HISS gives near-interfacial V_O defect with one H atom added, a-HfO2 on a-Al2O3 (0.1 Å into the amorphous Al2O3 from interface 1) (remark: one site in one model; the defect moves or rebonds away from this site; a lower structure may be missing; the passivant doesn't stay bonded at the defect; its depth differs with its charge; not checked against measurements) a reaction energy of passivation with H2 as the atomic reservoir, EF at midgap of amorphous HfO2 (negative if exothermic) of -0.42 eV.
DFT (r2SCAN) predicts that Mg on Ga's site with added H near the interface of Al2O3 on GaN(0001) (6.2 Å into the GaN from interface 1, the Ga face, (0001), of GaN against Al2O3) (remark: one site in one model; not checked against measurements) has a defect passivation energy with a reservoir of H2 molecules and a mid-gap Fermi level in GaN (negative for an exothermic reaction) of 0.17 eV.
DFT (r2SCAN) gives an N vacancy with added 2 H near the interface of Si3N4 on the polar faces of Al0.25Ga0.75N (1.2 Å into the amorphous Si3N4 from interface 1, the metal face, (0001), of Al0.25Ga0.75N against Si3N4) (remark: one site in one model; not checked against measurements) a defect passivation energy with a reservoir of H2 molecules and a mid-gap Fermi level in Al0.25Ga0.75N (negative for an exothermic reaction) of -0.82 eV.
DFT (r2SCAN) predicts that an O dangling bond (backed by one Si) with added H near the interface of SiO2 on 3C-SiC(001) (3.6 Å into the amorphous SiO2 from interface 1) (remark: one site in one model; its depth differs with its charge; a lower structure may be missing; the same calculation in HSE06 missed its lab check) has a passivation reaction energy (negative if exothermic) exchanging atoms with H2 molecules (Fermi level at mid-gap of 3C-SiC) of -3.13 eV.
hybrid DFT (HSE06) gives a Si dangling bond (backed by three O) with added H near the interface of SiO2 on Si(001) under 1.5% biaxial tension (3.6 Å into the amorphous SiO2 from interface 2) (remark: one site in one model; a lower structure may be missing; this method missed its lab check) an energy of passivation with H2 molecules as the source or sink of atoms (EF midway between the Si VBM and CBM, negative if exothermic) of -1.96 eV.
hybrid DFT (HSE06) predicts that an O vacancy with added 2 H near the interface of amorphous Hf0.5Zr0.5O2 on amorphous SiO2 (1.2 Å into the amorphous Hf0.5Zr0.5O2 from interface 1) (remark: one site in one model; a nearby site is lower; a lower state of another sort isn't counted; a lower structure may be missing; not checked against measurements) has a reaction energy of passivation with H2 as the atomic reservoir, EF at midgap of amorphous Hf0.5Zr0.5O2 (negative if exothermic) of -0.35 eV.
HISS predicts that the V_S + 2H defect close to the a-HfO2/1L-MoS2 interface (1.5 Å into the monolayer MoS2 from interface 1) (remark: one site in one model; the passivant doesn't stay bonded at the defect; a broken-symmetry spin state; its depth differs with its charge; not checked against measurements) has a passivation energy relative to molecular H2, EF at mid-gap of single-layer MoS2, negative when exothermic of -3.00 eV.
DFT (r2SCAN) gives an As vacancy with added H near the interface of Al2O3 on cation-terminated In0.5Ga0.5As(001) (2.0 Å into the In0.5Ga0.5As from interface 1, the upper cation-terminated (001) face of In0.5Ga0.5As against Al2O3) (remark: one site in one model; includes a wider rearrangement of the stack; not checked against measurements) a defect passivation energy with a reservoir of H2 molecules and a mid-gap Fermi level in In0.5Ga0.5As (negative for an exothermic reaction) of 0.03 eV.